Relaxed structures from a DFT study of these cases:
- bulk polar (Pca21) ZrO2; stress-free
- bulk hcp Ru; stress-free
- a shorted capacitor of polar (Pca21) ZrO2 (111) between Ru(0001) electrodes; 6 cation planes thick, hcp Ru strained to fit the film, abrupt single-domain model

They can include metastable forms, forms that only their symmetry keeps from distorting, and reference structures, such as a clean host or a free molecule. Many lattices were held, and may come from another functional. Learned potentials proposed many of the starting structures, and made any amorphous part.

A periodic stack of film and electrode (2 H, 50 O, 42 Ru and 24 Zr atoms), relaxed in r2SCAN+rVV10 with its third lattice vector free:
118
Lattice="-3.5037 6.2559 0 -7.3049 0 0 -1.3643 -0.9287 31.161" pbc="T T T"
Zr -8.967 3.242 0.149
O -3.518 2.006 0.469
O -6.923 2.941 0.95
O -9.05 5.429 0.936
O -0.637 0.434 1.708
O -4.575 3.814 1.891
O -3.323 0.007 2.072
O -9.136 3.229 2.261
O -5.486 1.191 2.777
Zr -3.546 2.069 2.781
Zr -7.297 2.121 2.913
Zr -8.689 5.313 3.012
Zr -5.165 5.376 3.103
O -6.953 4.134 3.495
O -1.738 1.23 3.829
O -3.202 5.135 3.884
O -4.115 2.592 4.637
O -8.071 5.904 4.943
O -6.849 2.139 5.077
O -5.34 5.364 5.236
O -8.998 3.328 5.687
Zr -7.028 4.177 5.772
Zr -1.389 1.187 5.95
Zr -3.502 4.251 5.88
Zr -5.169 1.261 6.056
O -6.955 0.007 6.457
O -3.2 1.042 6.845
O -5.224 3.356 6.792
O -7.615 4.703 7.621
O -8.073 1.782 7.895
O -3.044 4.259 8.028
O -5.346 1.238 8.187
O -5.191 5.464 8.608
Zr -7.039 0.047 8.723
Zr -3.499 0.123 8.827
Zr -4.896 3.314 8.919
Zr -8.676 3.383 9.025
O -3.156 2.136 9.429
O -8.746 5.483 9.741
O -6.708 3.199 9.826
O -7.636 0.589 10.593
O -4.245 3.96 10.817
O -3.02 0.087 10.943
O -8.841 3.362 11.161
O -5.21 1.36 11.433
Zr -3.265 2.148 11.675
Zr -7.006 2.25 11.797
Zr -8.391 5.45 11.829
Zr -4.832 5.52 11.988
O -6.614 4.258 12.462
O -8.785 1.402 12.737
O -10.162 5.33 12.796
O -3.997 2.862 13.419
O -4.093 0.093 13.528
O -6.546 2.038 13.93
O -4.951 5.601 14.153
O -8.562 3.626 14.459
Zr -6.703 4.447 14.616
Zr -10.515 4.266 14.743
Zr -8.33 1.361 14.809
Zr -4.792 1.329 14.961
O -6.448 -0.145 15.561
O -2.918 2.167 15.649
O -5.11 3.614 15.721
O -3.791 -0.344 15.903
O -7.292 2.097 16.506
H -1.534 -0.196 16.645
H -9.251 3.871 17.066
Ru -9.785 5.432 17.708
Ru -3.098 2.519 17.76
Ru -5.096 4.35 17.775
Ru -3.651 -0.096 17.869
Ru -8.333 0.827 17.854
Ru -5.711 1.745 17.923
Ru -7.676 3.481 17.937
Ru -9.309 3.83 19.844
Ru -11.321 5.583 19.837
Ru -5.195 0.226 19.862
Ru -2.561 1.136 19.865
Ru -4.585 2.931 19.86
Ru -6.618 4.728 19.892
Ru -7.229 2.037 19.996
Ru -3.625 -0.044 21.964
Ru -8.317 0.816 21.974
Ru -5.635 1.735 21.983
Ru -3.036 2.651 21.977
Ru -7.728 3.56 21.987
Ru -5.063 4.423 21.979
Ru -9.761 5.308 21.986
Ru -7.827 -0.665 24.111
Ru -5.168 0.235 24.098
Ru -2.571 1.132 24.108
Ru -7.23 2.028 24.095
Ru -4.594 2.928 24.113
Ru -9.278 3.8 24.121
Ru -6.629 4.716 24.12
Ru -3.633 -0.064 26.247
Ru -8.309 0.849 26.174
Ru -5.669 1.741 26.184
Ru -3.062 2.611 26.236
Ru -7.686 3.513 26.211
Ru -9.738 5.315 26.186
Ru -5.093 4.419 26.27
Ru -7.715 -0.57 28.206
Ru -5.191 0.215 28.211
Ru -2.54 1.072 28.239
Ru -7.207 2.02 28.181
Ru -9.246 3.78 28.178
Ru -4.646 2.92 28.292
Ru -6.719 4.673 28.333
O -9.215 3.575 30.14
O -6.974 0.138 30.287
O -2.408 0.708 30.266
O -4.656 3.281 30.384
O -6.846 4.439 30.674
Zr -4.883 5.296 31.033
Zr -6.553 2.274 31.073
Zr -8.717 5.308 31.131

A periodic stack of film and electrode (2 H, 50 O, 42 Ru and 24 Zr atoms), relaxed in r2SCAN+rVV10 with its third lattice vector free:
118
Lattice="-3.5037 6.2559 0 -7.3049 0 0 -2.4465 -1.1031 31.421" pbc="T T T"
Zr -9.002 3.321 0.118
O -3.386 2.002 0.547
O -7.061 3.085 0.888
O -8.979 5.345 0.859
O -0.586 0.418 1.704
O -4.663 3.717 2.004
O -3.371 0.035 2.146
O -9.178 3.268 2.275
O -5.526 1.187 2.785
Zr -3.537 2.054 2.785
Zr -7.304 2.162 2.867
Zr -8.711 5.324 2.984
Zr -5.193 5.386 3.065
O -6.996 4.15 3.51
O -1.698 1.254 3.815
O -10.531 5.121 3.889
O -4.096 2.547 4.685
O -8.131 5.881 4.969
O -6.859 2.162 5.084
O -5.373 5.376 5.204
O -9.016 3.325 5.735
Zr -7.048 4.186 5.755
Zr -3.516 4.264 5.843
Zr -1.408 1.196 5.925
Zr -5.181 1.268 6.037
O -7.001 0.021 6.464
O -5.233 3.387 6.792
O -3.211 1.001 6.861
O -7.617 4.688 7.649
O -8.112 1.776 7.917
O -10.363 4.281 8.041
O -5.366 1.247 8.179
Zr -7.054 0.059 8.712
O -5.216 5.462 8.664
Zr -3.519 0.129 8.816
Zr -4.913 3.332 8.89
Zr -8.685 3.4 8.999
O -3.192 2.145 9.431
O -6.712 3.147 9.835
O -8.75 5.511 9.769
O -7.646 0.579 10.6
O -4.276 3.951 10.831
O -3.059 0.119 11.001
O -8.857 3.387 11.157
O -5.215 1.321 11.634
Zr -3.252 2.185 11.641
Zr -7.035 2.242 11.765
Zr -8.394 5.441 11.867
Zr -4.869 5.509 11.994
O -6.644 4.26 12.43
O -8.793 1.383 12.729
O -10.205 5.375 12.824
O -3.937 2.865 13.407
O -4.188 -0.176 13.813
O -6.623 2.221 13.936
O -5.038 5.56 14.205
O -8.671 3.567 14.487
Zr -6.758 4.308 14.643
Zr -10.55 4.326 14.738
Zr -8.369 1.334 14.808
Zr -4.906 1.389 14.843
O -6.578 0.145 15.437
O -2.963 1.702 15.508
O -5.035 3.437 15.563
Ru -5.926 0.438 17.486
Ru -3.108 1.416 17.535
Ru -8.443 -0.377 17.602
Ru -7.867 2.368 17.573
Ru -5.239 3.262 17.577
Ru -9.843 4.102 17.63
Ru -7.312 4.971 17.567
Ru -2.709 -0.096 19.596
Ru -7.376 0.82 19.605
Ru -4.755 1.691 19.551
Ru -9.412 2.581 19.624
Ru -6.798 3.505 19.63
Ru -11.455 4.379 19.616
Ru -8.826 5.288 19.625
Ru -8.45 -0.381 21.7
Ru -5.82 0.527 21.697
Ru -3.2 1.408 21.691
Ru -7.861 2.304 21.694
Ru -5.226 3.19 21.708
Ru -9.911 4.085 21.709
Ru -7.27 4.984 21.722
Ru -2.698 -0.092 23.825
Ru -7.395 0.801 23.837
Ru -4.733 1.689 23.816
Ru -9.419 2.58 23.832
Ru -6.799 3.47 23.84
Ru -11.471 4.378 23.844
Ru -8.847 5.263 23.822
Ru -5.848 0.511 25.889
Ru -10.458 1.422 25.939
Ru -5.238 3.191 25.946
Ru -9.927 4.033 25.93
Ru -7.257 4.96 25.928
Ru -8.455 -0.388 25.997
Ru -7.898 2.278 25.95
Ru -5.372 -0.943 27.842
Ru -4.736 1.648 27.881
Ru -2.768 -0.129 27.995
Ru -7.315 0.722 28.024
Ru -6.766 3.512 27.974
Ru -11.455 4.294 28.019
Ru -9.534 2.638 28.094
H -5.692 4.718 28.979
O -7.879 2.286 29.21
O -5.896 0.012 29.529
O -10.519 3.48 29.909
H -4.414 0.206 29.995
O -3.509 0.502 30.306
O -5.827 3.118 30.781
O -8.15 0.113 30.939
O -8.024 4.26 31.22
Zr -6.318 -1.076 31.316
Zr -5.957 5.098 31.281
Zr -7.62 2.099 31.408
